DFT results

Within HSE06, substitutional N on an O site near the amorphous HfO2/amorphous In2O3 interface (2.3 Å into the amorphous In2O3 from interface 1) (remark: one site in one model; one charge is only metastable; the glass itself may hold the carrier; includes a wider rearrangement of the stack; this method missed its lab check) is found to have a transition level above valence band of amorphous In2O3 (+4/+3) of 2.29 eV, a transition level above valence band of amorphous In2O3 (+2/+1) of 2.12 eV, a transition level above valence band of amorphous In2O3 (+2/-1) of 2.10 eV and a transition level above valence band of amorphous In2O3 (+1/0) of 2.29 eV.